1. the reaction CH2C* → CH2* + C* on Mo(321): rev-vdW-DF2 (remark: not checked against measurements) ΔE_rxn (species adsorbed separately) 0.25 eV
2. SiF2(a) → SiF(a) + F(a) on the Ru(0001) facet: RPBE//rev-vdW-DF2 (remark: not checked against measurements) ΔE_rxn (species adsorbed separately) 0.71 eV
3. bare W(110), reaction Ru(tmm)(CO)3 → C7H5O3Ru* + H* (by C-H scission; Ru(tmm)(CO)3 = tricarbonyl(trimethylenemethane)ruthenium) at a full inhibitor layer of 3-hexyne (bound by hexyne → C6H9* + ½ H2; 3.4 per nm²), 1.48 nm² cell: optB88-vdW//r2SCAN+rVV10 (remark: not checked against measurements) final-state energy with products adsorbed, relative to reactants at infinite separation 1.61 eV
4. the reaction Ir(cyclo[CH2CHCHCHCHCH])(EtCp)* → Ir(EtCp)* + cyclo[CH2CHCHCHCHCH]* on Ir(111): rev-vdW-DF2 (remark: this method puts whole depositions too far uphill) ΔE_rxn (species adsorbed separately) -0.89 eV
5. amorphous Si2N2O (1.7 NH2/nm², 3.4 OH/nm², 3.4 NH/nm²), reaction N-H* + HfCp(NMe2)3 → N-Hf(C5H5)(NMe2)2* + HNMe2 (HfCp(NMe2)3 = (cyclopentadienyl)tris(dimethylamido)hafnium), 1.18 nm² of surface per supercell: optB88-vdW//r2SCAN+rVV10 (remark: not checked against measurements; its edge-sharing tetrahedra may be unusually reactive; one patch of a glass that a learned potential made; the slab has a lower form) final-state energy with products adsorbed, relative to reactants at infinite separation -1.21 eV, reaction energy to the fully separated products, referenced to the separated reactants -0.96 eV, byproduct desorption energy, E_des 0.25 eV
6. reaction Al(EtCp)I* → Al(EtCp)* + I* on Al/Co-terminated CoAl(110): r2SCAN+rVV10//rev-vdW-DF2 (remark: this method puts whole depositions too far uphill; the slab's lower magnetic state isn't used) ΔE_rxn (species adsorbed separately) -0.39 eV
7. amorphous SiO2 with 4.1 OH per nm², carrying the product of Ru(chd)(CO)3 → Ru(chd)(CO)2* + CO, reaction Ru(chd)(CO)2* + H2 → Ru(chd)(CO)(H2)* + CO (with the co-reactant's H-H bond parted), 1.45 nm² of surface per supercell: optB88-vdW//r2SCAN+rVV10 (remark: not checked against measurements; one patch of a glass that a learned potential made; the precursor's own reaction is doubtful; the slab has a lower form) final-state energy with products adsorbed, relative to reactants at infinite separation 1.14 eV, reaction energy to the fully separated products, referenced to the separated reactants 1.29 eV, byproduct desorption energy, E_des 0.15 eV
8. otherwise clean Si(001)-2×1 with rebonded SB steps, reaction H* + H* → H2(g) (recombinative desorption) at the two atoms of the upper terrace's last dimer (Si-H and Ge-H), 4.73 nm² cell: HSE06-D3(BJ)//r2SCAN+rVV10 (remark: not checked against measurements; its electronic state is in doubt; other bonds change too; the steps were kept buckled, though a level form with spins is lower in some methods) ΔE_rxn (separated products) 1.59 eV
9. *CH2NC → *CHNC + *H on the Co/Si-terminated CoSi(100) facet: RPBE//rev-vdW-DF2 (remark: not checked against measurements) ΔE_rxn (species adsorbed separately) 0.42 eV
10. the reaction CHC(O)CF(O)O* → CHCO* + OCFO* on Cu(111): r2SCAN+rVV10//rev-vdW-DF2 (remark: not checked against measurements) ΔE_rxn (species adsorbed separately) -1.42 eV
11. La2Si2O7 (amorphous), reaction Si-O + H2O → Si-OH + H-O of one molecule with one Si-O bond, one representative site: d(Si–O) = 1.6 Å, attacked Si neighbors 4 O, leaving O neighbors 1 Si + 2 La, ∠Si–O–X = 124°, 134° from this bond: r2SCAN+rVV10 (remark: this method missed its lab check on reaction energies; a learned potential made the glass; other bonds change too; the search is unsure in glasses with a metal) net reaction energy E_rxn (reference: molecule in vacuum and empty glass matrix, negative values favorable) 0.23 eV
12. elementary step BHN(C(CH3)(NCH3))(CH3)* → BN(C(CH3)(NCH3))(CH3)* + H* on the (111) surface of rhodium: rev-vdW-DF2 (remark: not checked against measurements) ΔE_rxn (species adsorbed separately) -0.42 eV
13. reaction Mo((CH3)3CNH)(NH)* + H* → Mo(NH)* + (CH3)3CNH2* on Mo/N-terminated β-Mo2N(001): optB88-vdW//rev-vdW-DF2 (remark: this method puts whole depositions too far uphill; the program warned about an electronic state) ΔE_rxn (species adsorbed separately) 1.20 eV
14. the reaction SiCl2SiCl3* → SiCl3* + SiCl2* on Si-terminated C49-TiSi2(021) (axes a < c < b): rev-vdW-DF2 (remark: not checked against measurements) ΔE_rxn (species adsorbed separately) -0.61 eV
15. dissociation of adsorbed AlBr into adsorbed Al and Br on the Al-terminated Al3Ti(110) surface: optB88-vdW//rev-vdW-DF2 (remark: this method puts whole depositions too far uphill) ΔE_rxn (species adsorbed separately) 0.22 eV
16. LaAlO3 (amorphous), reaction La-O + HF → La-F + H-O of one molecule with one La-O bond, lowest located in a site search for this bond type: r2SCAN on r2SCAN+rVV10 geometries (remark: the same calculation in r2SCAN+rVV10 missed its lab check on reaction energies; a learned potential made the glass; the search is unsure in glasses with a metal; the attacked bond doesn't fully break) net reaction energy E_rxn (reference: molecule in vacuum and empty glass matrix, negative values favorable) -2.44 eV
17. the reaction CoCl2* + Al* → AlCl* + CoCl* on Co(0001): optB88-vdW//rev-vdW-DF2 (remark: this method puts whole depositions too far uphill) ΔE_rxn (species adsorbed separately) -0.44 eV
18. reaction TiCpNCl* → TiNCl* + (Cp)* on N/Ti-terminated TiN(100): rev-vdW-DF2 (remark: this method puts whole depositions too far uphill) ΔE_rxn (species adsorbed separately) 1.34 eV
19. splitting of chemisorbed SiBr2N(CH3)2 into adsorbed SiBrN(CH3)2 and a bromine adatom on Si-terminated Mo3Si(110): rev-vdW-DF2 (remark: not checked against measurements) ΔE_rxn (species adsorbed separately) -0.10 eV
20. clean GaP(110), reaction Si (adatom) + Ga (top layer) → Si (top layer) + Ga (adatom) (an adatom's exchange into the top layer), 1.25 nm² cell: HSE06-D3(BJ)//r2SCAN+rVV10 (remark: not checked against measurements) ΔE_rxn -0.99 eV
21. native copper oxide modeled as Cu2O(100) with 5.6 bridging OH nm⁻², reaction Ru(EtCp)2 → C14H17Ru* + H* (by C-H scission, and then H2O leaves to the gas; Ru(EtCp)2 = bis(ethylcyclopentadienyl)ruthenium) at a full inhibitor layer of (dimethylamino)trimethylsilane (bound by SiMe3(NMe2) + H* → SiC3H9* + C2H7N; 2.8 per nm²), 1.43 nm² of surface per supercell: r2SCAN+rVV10 (remark: not checked against measurements; a surface atom is drawn up, over an unknown barrier) final-state energy with products adsorbed, relative to reactants at infinite separation 1.59 eV, reaction energy to the fully separated products, referenced to the separated reactants 3.02 eV
22. hydroxylated monoclinic ZrO2(-111), with 4.5 bridging OH per nm², reaction O-H* + HfCl4 → O-HfCl3* + HCl at a full inhibitor layer of butanethiol (bound by BuSH + OH* → C4H9S* + H2O; 3.0 per nm²), less one molecule per cell,, 1.33 nm² cell: ωB97M-V//r2SCAN+rVV10 (remark: not checked against measurements) reaction energy to the fully separated products, referenced to the separated reactants -1.48 eV
23. *SiH3Cl → *SiH2Cl + *H on the Co/Si-terminated CoSi2(110) facet: r2SCAN+rVV10//rev-vdW-DF2 (remark: not checked against measurements) ΔE_rxn (species adsorbed separately) -1.23 eV
24. Si(100)-(2×1) passivated with one Cl per dimer atom (two per dimer), etch step (*Si)SiCl3 → *SiCl + SiCl2(g) (SiCl2 leaving; once the site has reacted with 2 HCl), periodic surface cell, 1.18 nm² in area: RPBE//r2SCAN+rVV10 (remark: r2SCAN+rVV10 missed its lab check on desorption; includes the strain of a crowded layer) reaction energy including product desorption -0.22 eV, reaction energy of the product desorption step -0.31 eV